Calculated properties

| compound | case | functional | remark | dissociation energy at 0 K [eV] |
|---|---|---|---|---|
| the gas-phase dissociation V(O)H → VH + O | - | ωB97M-V//ωB97X-D3(BJ) | not checked against measurements; unsure, as CCSD(T) disagrees | 6.17 |
| the gas-phase dissociation BCl(PH3) → B(PH3) + Cl | - | B2GP-PLYP-D3(BJ)//ωB97X-D3(BJ) | not checked against measurements; a ground state's spin is unsure; the neutral has a lower form | 4.77 |
| dissociation of RuOI2 into RuOI and I in the gas phase | - | B2GP-PLYP-D3(BJ)//ωB97X-D3(BJ) | not checked against measurements; a ground state's spin is unsure | 2.84 |
| the gas-phase dissociation Ta(NtBu)(NEt2)2 → Ta(NEt2)2 + NtBu | - | B2GP-PLYP-D3(BJ)//ωB97X-D3(BJ) | not checked against measurements | 6.17 |
| gas-phase dissociation AlMe3(py) → AlMe2(py) + CH3 | py: pyridine | PBE0-D3(BJ)//ωB97X-D3(BJ) | not checked against measurements | 2.97 |
| the gas-phase dissociation SiMe2Et → SiMe2 + C2H5 | - | CCSD(T)//ωB97X-D3(BJ) | not checked against measurements | 2.49 |
| reaction Ru(CO)2(PH3)(g) → Ru(CO)2(g) + PH3(g) | - | B2GP-PLYP-D3(BJ)//ωB97X-D3(BJ) | not checked against measurements | 1.58 |
| bond breaking in a free PtI molecule to give neutral Pt and I atoms | - | PBE0-D3(BJ)//ωB97X-D3(BJ) | not checked against measurements; includes a large, rough spin-orbit shift; a ground state's spin is unsure | 2.58 |